Computed values

compound	symmetry	system	theory	remark	result	lab value
ordered W0.5Mo0.5S1.5Se0.5	P3m1	+2% (0001) biaxial strain, out-of-plane dimension fixed	PBE+D3(BJ)	-	hole mass (harmonic mean over directions) 0.664 m_e; energy relative to the unstrained cell 11.47 meV/atom; mean in-plane stress, positive in tension 5.179 GPa	-
FeCo2Pt	Pmm2	+0.8% uniaxial strain parallel to [010]	EAM (force field)	-	energy relative to the unstrained cell 0.604 meV/atom; uniaxial stress, positive in tension 2.101 GPa	-
CaPbZrHfO6	I-4	on the lattice of SrPbZrHfO6	PBEsol	-	hole mass (harmonic mean over directions) 1.364 m_e	-
Ge2Si	C2/m	-	PBEsol	-	shortest distance from Si to its first shell of neighbours 2.356 Å; longest distance from Si to its first shell of neighbours 2.415 Å	-
CuNbWO6	R3	-	PBE	doubtful	electron effective mass 1.10 electron masses	-
ordered In0.5Ga0.5S	P-6m2	-	r2SCAN	-	hole mass (harmonic mean over directions) 0.406 m_e	-
LiCrRu2	Fm-3m	-	PBEsol	-	density of states within about 0.2 eV of the Fermi level 0.800 states/eV per atom; mean Fermi velocity 3.535 10⁵ m/s	-
BiSb3S6	-	2D form, in the BiSb3Se6 lattice	HSE06@PBE	doubtful	ionization energy 6.33 eV	-
ordered W0.75Mo0.25S0.5Se1.5	Pm	+1.5% uniaxial strain parallel to [010]	GFN1-xTB (tight binding)	-	volume 18.7 Å³ per atom	-
GaS	-	sheet	PBE0@PBE	-	ionization energy 7.08 eV	-
ordered Ge0.375Si0.625	Cmm2	-0.8% uniaxial strain parallel to [010]	MACE-MPA-0 (machine-learned potential)	-	lowest optical phonon at the zone centre (negative if imaginary) 105.4 cm⁻¹	-
maslovite (PtBiTe)	-	+1% (001) biaxial strain	PBE	-	volume 26.1 Å³ per atom	-
KCl	-	-	r²SCAN+D3(BJ)	doubtful: it includes the strain energy of another functional's geometry	formation energy -2.30 eV per atom	formation enthalpy = -437 kJ/mol (298 K)
cubic RuSe2	-	-	HSEsol	-	calculated smallest direct gap 1.245 eV	-
Mn2FeAs3	Pm	-	PBE	-	formation energy -0.23 eV per atom	-
HfO2	P42/nmc	-	WC	doubtful: it includes the strain energy of another functional's geometry	energy relative to the P21/c structure 44.96 meV/atom	-
WSSe	P-6m2	-	PBEsol	doubtful: it includes the strain energy of another functional's geometry	formation energy -0.74 eV per atom	-
cristobalite-type BAsO4	I-4	-	LDA	without LO-TO splitting	highest zone-center phonon 939 cm⁻¹	-
TiHfCN	P4/mmm	under uniaxial strain of +1.6% in the [001] direction, other dimensions fixed	PET-OMAD-S (machine-learned potential)	without LO-TO splitting	highest zone-center phonon 623 cm⁻¹	-
Fe3CoNi8	P2/m	+0.75% uniaxial strain along [001]	EAM (force field)	-	energy relative to the unstrained cell 0.264 meV/atom; uniaxial stress, positive in tension 0.995 GPa	-
AlTaO4	Cmmm	-	PBE	-	energy relative to the C2/m structure 66.81 meV/atom	-
CdTe	-	+0.8% uniaxial strain parallel to [001]	PBE	-	density 5.547 g/cm³; mean distance to the nearest neighbour 2.858 Å; shortest distance from Te to its first shell of neighbours 2.858 Å; longest distance from Te to its first shell of neighbours 2.858 Å; mean transverse strain -0.310 %	unstrained CdTe (F-43m): density = 5.86 g/cm³ (300 K)
RuBC	P6_3mc	-	PET-OMat-S (machine-learned potential)	-	formation energy 0.26 eV per atom	-
Cs2SnCdI6	P4/m	+1.5% (100) biaxial strain	AM05	-	calculated smallest direct gap 1.481 eV	-